wurtzite beryllium telluride by DFT (r2SCAN) → rigidity modulus 42 GPa, Young's modulus E 103 GPa
Bi4As2Se3 (space group #164) by r2SCAN+D4 → rigidity modulus 26 GPa, Young's modulus E 64 GPa
Zr2Mn3Ga (space group #194) by DFT-PBEsol → rigidity modulus 80 GPa, Young's modulus E 210 GPa
Cs2PbSn (space group #15) by r2SCAN+rVV10 → rigidity modulus 5 GPa, Young's modulus E 12 GPa
ordered Mg0.5Hg0.5Se (space group #31) by r2SCAN+rVV10 → rigidity modulus 15 GPa, Young's modulus E 40 GPa
MgIn2GeN4 (space group #121) by DFT (r2SCAN) → rigidity modulus 70 GPa, Young's modulus E 181 GPa
Cu2FeAlRh2O7 (space group #160) by r2SCAN+U+rVV10 → rigidity modulus 52 GPa, Young's modulus E 144 GPa
copper cobaltite (space group #14) by r2SCAN+U → rigidity modulus 108 GPa, Young's modulus E 272 GPa
Zn7FeScO10 (space group Pm) by r2SCAN+U → rigidity modulus 48 GPa, Young's modulus E 131 GPa
Ni2Pd3 (space group #129) by DFT (r2SCAN) → rigidity modulus 59 GPa, Young's modulus E 162 GPa
MgScTi3V3N8 (space group Cm) by DFT (r2SCAN) → rigidity modulus 187 GPa, Young's modulus E 449 GPa
silicon(IV) chloride (space group #60) by DFT (r2SCAN) → rigidity modulus 2 GPa, Young's modulus E 4 GPa
Ca3Fe3As5P (space group #2) by DFT (r2SCAN) → rigidity modulus 42 GPa, Young's modulus E 103 GPa
LiCrO3 (space group R3c) by DFT (r2SCAN) → rigidity modulus 34 GPa, Young's modulus E 90 GPa
MoBe4C3 (space group #194) by DFT (r2SCAN) → rigidity modulus 248 GPa, Young's modulus E 560 GPa
Zr2VBi (space group #140) by DFT (r2SCAN) → rigidity modulus 46 GPa, Young's modulus E 117 GPa
LaMgCo2 (space group #51) by DFT-PBEsol → rigidity modulus 28 GPa, Young's modulus E 74 GPa
CaB4O7 (space group Pmn21) by DFT (r2SCAN) → rigidity modulus 124 GPa, Young's modulus E 288 GPa
Ag2TaXeF11 (space group #15) by DFT (r2SCAN) → rigidity modulus 11 GPa, Young's modulus E 28 GPa
BaPt2Si2 (space group #139) by DFT (r2SCAN) → rigidity modulus 19 GPa, Young's modulus E 50 GPa
ordered CaFeAs1.5P0.5 (space group #6) by DFT (r2SCAN) → rigidity modulus 44 GPa, Young's modulus E 107 GPa
Pd2CdPb (space group #225) by r2SCAN+rVV10 → rigidity modulus 26 GPa, Young's modulus E 73 GPa
ferric fluoride (space group #59) by r2SCAN+U → rigidity modulus 30 GPa, Young's modulus E 75 GPa
Fe24BP11 (space group #189) by DFT (r2SCAN) → rigidity modulus 106 GPa, Young's modulus E 273 GPa